Simulation summary

Within DFT-LDA, FeNiO2 (C2/m) (remark: doubtful: the average over energy may be far from the value at the Fermi level itself, and can even change the other way) is found to have an electronic DOS in a window of about ±0.4 eV centered on the Fermi energy of 0.802 states/eV per atom. Within GGA-PBEsol, trigonal MgSnO2 (#156) (keeping the MgZnO2 lattice) is found to have an electronic DOS in a window of about ±0.4 eV centered on the Fermi energy of 0.147 states/eV per atom. Within GFN1-xTB (tight binding), orthorhombic SbB7P8 (#25) is found to have an electronic DOS in a window of about ±0.4 eV centered on the Fermi energy of 0.176 states/eV per atom. rhombohedral GeSi6C7 (#160) was studied in GFN1-xTB (tight binding), where its electronic DOS in a window of about ±0.4 eV centered on the Fermi energy equals 0.224 states/eV per atom. Within GGA-PBE, trigonal SnTiSe4 (#164) is found to have an electronic DOS in a window of about ±0.4 eV centered on the Fermi energy of 0.575 states/eV per atom. TaNb3V2C6 (C2/m) (+1.6% uniaxial strain along [010]) was studied in r²SCAN, where its electronic DOS in a window of about ±0.4 eV centered on the Fermi energy equals 0.410 states/eV per atom. Within PBE+D3(BJ), orthorhombic InB5N5P (#38) is found to have an electronic DOS in a window of about ±0.4 eV centered on the Fermi energy of 0.088 states/eV per atom. trigonal Al2NAs (#156) (keeping the Al2NP lattice) was studied in r²SCAN+D3(BJ), where its electronic DOS in a window of about ±0.4 eV centered on the Fermi energy equals 0.198 states/eV per atom. Sn6C5Ge (P3m1) was studied in rev-vdW-DF2 (remark: doubtful), where its electronic DOS in a window of about ±0.4 eV centered on the Fermi energy equals 0.196 states/eV per atom. VSnTe4 (P2/m) was studied in DFT-LDA, where its electronic DOS in a window of about ±0.4 eV centered on the Fermi energy equals 0.720 states/eV per atom and its max. atomic spin moment ms equals 0.001 Bohr magnetons. orthorhombic Sn3Si3C2Ge4 (#25) was studied in GGA-PBE, where its electronic DOS in a window of about ±0.4 eV centered on the Fermi energy equals 0.145 states/eV per atom. Within SCAN, monoclinic WTi3O8 (#12) is found to have an electronic DOS in a window of about ±0.4 eV centered on the Fermi energy of 0.384 states/eV per atom, a degree of spin polarisation around EF of 53.12 % and a max. atomic spin moment ms of 1.069 Bohr magnetons.